DFT results

Sc2Ga3 (Cmcm, No. 63) was studied in r²SCAN, where its volume per atom equals 18.3 Å^3/atom.
Within r²SCAN, Sc3Al (Immm, No. 71) is found to have a color coordinate L* of 80, a CIE a* of -5, a b* value of 5 and a CIE 1976 a,b chroma of 7.
Within r2SCAN+U, La3Ga2CrO9 (P-3m1) is found to have an average Bader charge of La of 2.17 e, an average Bader charge of Ga of 2.03 e, an average Bader charge of Cr of 1.86 e and an average Bader charge of O of -1.38 e.
Ga2GeTe4 (I-4, No. 82) was studied in r2SCAN+rVV10 shifted to the HSE06 gap, where its calculated onset–gap separation (E_onset − E_gap) equals 1.03 eV, its photon energy hν at the 10 per micron onset of direct absorption equals 1.64 eV, its direct absorption coefficient at 589 nm equals 26 per μm and its theoretical maximum power conversion efficiency of a 0.5 μm thick solar cell from direct absorption equals 6.9 %.
Within r2SCAN+rVV10, LaSbSe (Imm2, No. 44) is found to have an unscreened free-electron (Drude) plasma energy of 1.91 eV, a smallest principal value of unscreened ħω_p of 0.16 eV, a lowest plasmon excitation energy of 14.16 eV, an αs (opaque sample) of 50 %, a visible light transmission (VLT) through a 10 nm film of 58 % and a bandwidth of hyperbolic dispersion of 1.37 eV.
Within HSE, cadmium arsenate (P2_1/c, No. 14) is found to have a calculated min. direct gap of 3.69 eV and a calculated electronic band gap Eg with SOC included of 3.49 eV.
Rb2SnTe3 (P-1) was studied in r2SCAN+rVV10, where its ΔE_hull equals 21 meV/atom, its cohesive energy equals 2.93 eV/atom, its density ρ equals 4.38 g/cm3 and its heat of formation with spin-orbit effects included equals -0.825 eV/atom.
Ti2Rh2Zn3 (C2/m, No. 12) was studied in r²SCAN, where its elastic stiffness constant C46 equals 19.8 GPa.
Within r²SCAN, AlB2-type BaGa2 is found to have a volume per atom of 28.9 Å^3/atom.
HfTa2Mo3 (P4/mmm, No. 123) was studied in r²SCAN, where its Drude plasma frequency equals 6.83 eV, its √⟨v_F²⟩ equals 5.41 ×10⁵ m/s, its ρ·λ equals 6.39 ×10⁻¹⁶ Ω m², its minimum plasma energy ħω_p equals 5.51 eV, its maximum plasma frequency equals 7.40 eV and its product of resistivity and electron mean free path along the most favourable axis equals 5.44 ×10⁻¹⁶ Ω m².
Ba2LaPd4Sn3 (P-4m2) was studied in r²SCAN, where its average Bader charge of Ba equals 1.25 e, its average Bader charge of La equals 1.36 e, its average Bader charge of Pd equals -0.91 e and its average Bader charge of Sn equals -0.08 e.
Sr3Rh2Zn9 (Immm) was studied in r²SCAN, where its shortest Zn–Zn distance equals 2.54 angstrom, its minimum rhodium–zinc bond distance d_min equals 2.61 angstrom, its minimum strontium–zinc bond distance d_min equals 3.08 angstrom and its minimum strontium–rhodium bond distance d_min equals 3.20 angstrom.
Within HSE, BiZrCl2 (P-1, No. 2) is found to have a calculated min. direct gap of 0.87 eV, a calculated electronic band gap Eg with SOC included of 0.83 eV and a calculated SOC-corrected minimum direct gap of 0.89 eV.
SrNiUS4 (P2_1/m, No. 11) was studied in HSE, where its calculated Eg equals 0.00 eV.
Within r²SCAN, TaTc (Pm-3m) is found to have a minimum tantalum–technetium bond distance d_min of 2.75 angstrom.
Within r²SCAN, Sc2Mg2Cu2AuZn (P-4m2) is found to have a bulk resistivity times mean free path along the axis where the product is largest of 11.7 ×10⁻¹⁶ Ω m².
Within r²SCAN, YCuAl3 (Pnma, No. 62) is found to have a volume per atom of 17.8 Å^3/atom.
PtGeTe (Pca2_1, No. 29) was studied in r²SCAN, where its b-axis hole effective mass equals 0.18 m_e, its hole effective mass along a equals 0.20 m_e and its effective mass of holes in the c direction equals 0.46 m_e.
Within HSE, Rb2KScH6 (Fm-3m, No. 225) is found to have a calculated min. direct gap of 4.28 eV and a calculated electronic band gap Eg with SOC included of 4.28 eV.
Within r²SCAN, Sm3Zn11 (Immm, No. 71) is found to have an average Bader charge of Sm of 1.44 e and an average Bader charge of Zn of -0.39 e.
ScMgPdAu (F-43m, No. 216) was studied in r²SCAN, where its imaginary part of the interband dielectric function at 0.5 eV equals 132, its imaginary part of the interband dielectric function at 0.75 eV equals 32, its imaginary part of the interband dielectric function at 1 eV equals 10, its imaginary part of the interband dielectric function at 1.25 eV equals 5.0, its imaginary part of the interband dielectric function at 1.5 eV equals 3.4 and its imaginary part of the interband dielectric function at 2 eV equals 4.7.
Sc4NiPd (F-43m, No. 216) was studied in r²SCAN, where its volume-specific absorption cross-section σ_abs/V of a small sphere in H₂O (400–700 nm) equals 17 μm²/μm³ and its volume-specific absorption cross-section σ_abs/V of a small sphere in H₂O (700–1350 nm) equals 4.6 μm²/μm³.
Ti5NiPd4 (P4/mmm, No. 123) was studied in r²SCAN, where its modulus of rigidity (G) equals 56.7 GPa, its modulus of elasticity equals 152 GPa, its Poisson's ratio ν equals 0.34, its density ρ equals 8.00 g/cm3, its bulk modulus equals 161 GPa and its universal anisotropy index A^U equals 0.96.
Tl2Mn3Br8 (C2/m, No. 12) was studied in r2SCAN+U+rVV10, where its conduction-band effective mass equals 4.80 m_e.